Calculated properties

1. SiO2 on the polar faces of GaN, O vacancy (charge +2; 4.1 Å into the amorphous SiO2 from the interface at the N face (000-1) of GaN; nearest its centre are Si at 2.0 Å, Si at 2.1 Å and O at 2.3 Å) in a stack: PBEsol on HSE06 geometries (remark: atoms' shifts narrowly missed their lab check; one small model of the interface) defect-induced initial-state O 1s binding-energy shift for one atom 2.7 Å from the defect center (higher-valued of 2 site types at that distance) 2.24 eV, defect-induced initial-state ΔE$_{B}$(O 1s) for one atom at a distance of 2.8 Å from the defect center 2.94 eV, initial-state ΔBE(Si 2p) due to the defect (single atom, lower ΔBE of 2 site types 3.4 Å from defect center) 1.30 eV, defect-induced initial-state Si 2p binding-energy shift for one atom 3.4 Å from the defect center (higher-valued of 2 site types at that distance) 1.81 eV, defect-induced initial-state ΔE$_{B}$(O 1s) for one atom at a distance of 3.4 Å from the defect center 1.75 eV, initial-state ΔBE(Si 2p) due to the defect (single atom, lower ΔBE of 2 site types 3.5 Å from defect center) 0.77 eV
2. a-SiO$_{2}$ functionalized with OH at 4.1 groups/nm², C atom (in C12H14Hf; bonded to H, 2 C and Hf; one of 8 alike) of the adsorbed product of the step O-H* + O-Hf(MeCp)2(OMe)* → (O)2Hf(MeCp)2* + MeOH (earlier: Hf(MeCp)2Me(OMe) binds at O-H and loses Me as CH4), surface concentration Γ = 0.69 nm⁻²: PBEsol ΔSCF on r²SCAN+rVV10 geometries (remark: not checked against measurements; one small patch, and a learned potential made the glass; the surface is metastable, as it has a lower form; the product may have lower forms) core-level C 1s binding-energy shift (relative to C bonded to H, 2 C and Hf in gaseous Hf(MeCp)2Me(OMe), a mean over 4 such atoms) 0.35 eV
3. aqueous peracetic acid with HF oxidizing the Ge-Ge bond of the germanium model cluster Ge(GeH$_{3}$)$_{2}$(OH)-GeH$_{3}$, microsolvated by 3 additional waters, 1 M etchant with its components preassociated, oxidation via a stepwise route: ωB97M-V/SMD//B3LYP-D4 (remark: this method missed its lab check) ΔG of the reactant complex vs. separated reactants (25 °C) 12.0 kJ mol⁻¹, free energy of the adduct intermediate relative to the isolated reactants at 25 °C 15.0 kJ mol⁻¹, relative Gibbs energy of the post-reaction complex (25 °C, separated reactants as zero) -359.1 kJ mol⁻¹
4. bare Si(111) reconstructed 2×2 with adatoms and rest atoms, O atom (bonded to C, and to Si of the surface; accepting an H bond from O) of intact adsorbed acetylacetone (enol), surface concentration Γ = 0.65 nm⁻²: r²SCAN ΔSCF on r²SCAN+rVV10 geometries (remark: the real surface's full reconstruction is left out; at best metastable, as a reacted form is lower) BE(O 1s) relative to E$_{vac}$ of the surface prior to adsorption (single-line experimental calibration) 536.75 eV
5. 1H-NbS$_{2}$ monolayer, free-standing, with one top-side S point vacancy and one Ta atom: r²SCAN+rVV10 on rev-vdW-DF2 geometries (remark: this method missed its lab check; at its deepest site the atom has taken the place of one Nb, which it pushed off; noisy, as this method makes the sheet falsely magnetic) −ΔE$_{ads}$ at the most stable site, relative to the free atom 7.32 eV, energy change from an adatom on the pristine sheet to the most stable site 0.10 eV
6. gaseous Fe(OH)2, name: dihydroxoiron: G0W0@ωB97X-D3(BJ)//ωB97X-D3(BJ) (remark: not checked against measurements) vertical ionization energy from occupied level 7 (counted from the HOMO, degenerate levels as one) 12.1 eV, vertical ionization energy from occupied level 8 (counted from the HOMO, degenerate levels as one) 12.6 eV, vertical ionization energy from occupied level 9 (counted from the HOMO, degenerate levels as one) 13.0 eV, vertical ionization energy from occupied level 10 (counted from the HOMO, degenerate levels as one) 13.9 eV, vertical ionization energy from occupied level 11 (counted from the HOMO, degenerate levels as one) 14.2 eV, vertical ionization energy from occupied level 12 (counted from the HOMO, degenerate levels as one) 15.8 eV
7. m-hafnium(IV) oxide, nickel in an interstitial position ($\mathrm{Ni_{i}}$), ground-state configuration in each charge state: DFT (r2SCAN) (remark: the supercell may bias an open shell's anisotropy; not checked against measurements) lowest principal value of the defect elastic dipole, q = +1, Fermi energy at the valence-band maximum (expansion positive) 2.7 eV, middle of the three eigenvalues of the elastic dipole P, charge state q = +1, Fermi level pinned at the VBM, P > 0 for expansion 8.4 eV, elastic dipole tensor, max. principal value (q = +1, E$_{F}$ at VBM, > 0 for expansion) 11.2 eV
8. Ir(111)-(2×2)-O (θ = 1/4, fcc sites), surface Ir atom (bonded to 9 Ir, and to F of the adsorbate; 1.3 Å below the adsorbate-free surface's top heavy atom) beside intact adsorbed CF3, surface concentration Γ = 0.98 nm⁻²: r²SCAN ΔSCF on r²SCAN+rVV10 geometries (remark: its lab check passed, but had no case like this; a bond of the surface opens) Ir 4f7/2 core-level binding energy (CLBE, Fermi-level reference, aligned to one measured peak) 60.30 eV, XPS chemical shift of Ir 4f7/2 from the substrate component -0.50 eV, Ir 4f7/2 core-level shift excluding final-state screening, relative to the same line of the substrate -0.46 eV, final-state term of ΔE$_{B}$(Ir 4f7/2) relative to the substrate peak -0.04 eV